Task: estimate the DFT-r2SCAN result for Hf5ZrRu6 (space group No. 65).
Answer: ε1 at 633 nm 7.2 and imaginary permittivity ε″ at 633 nm 24

Q: What does DFT-r2SCAN give for CaPdZn2Si (space group No. 44)?
A: The enthalpy of formation is -0.50 eV per atom.

Q: What does DFT-r2SCAN give for AuF4 (space group No. 43)?
A: The modulus of rigidity (G) is 12.1 GPa, the Young's modulus is 32.0 GPa, the Poisson coefficient is 0.32, the density ρ is 6.52 g cm⁻³, the bulk modulus (K) is 27.5 GPa and the universal anisotropy factor AU is 2.9.

Task: estimate the r2SCAN+rVV10 result for BaSr2Zn2Si2 (space group No. 166).
Answer: abs(CQ) for Sr 9.60 MHz, position of the highest-frequency peak in the strontium NQR spectrum 1.60 MHz, Vzz(Zn) 9.78 ×10²¹ V/m², ηQ(Zn) 0.00, abs(CQ) for Zn 28.9 MHz and position of the highest-frequency peak in the zinc NQR spectrum 8.66 MHz

Q: What does DFT-r2SCAN give for LaRu2Ge2B (space group P4/mmm)?
A: The mean imaginary part of the interband dielectric function from 800 to 2500 nm is 22.

Q: What does DFT-r2SCAN give for Co3RhIr4 (space group No. 51)?
A: The net magnetization is 0.00 μ_B/atom.

Q: What does DFT-r2SCAN give for CeZn2 (space group No. 74)?
A: The Vzz(Zn) is 1.75 ×10²¹ V/m², the ηQ(Zn) is 0.34, the abs(CQ) for Zn is 5.17 MHz and the position of the highest-frequency peak in the zinc NQR spectrum is 1.52 MHz.

Task: estimate the r2SCAN+U result for CoW(PO4)2 (space group No. 11).
Answer: maximum integrated spin magnetization within an atomic sphere 2.58 Bohr magnetons